First-principles data

Al3InO6 (space group Cm, #8), neutral point defect Vac_Al (site 1 of 3), periodic cell with 30 atoms | GGA-PBEsol | average outward displacement of the defect's nearest neighbors 0.210 angstrom | greatest distance moved by any host atom 0.342 angstrom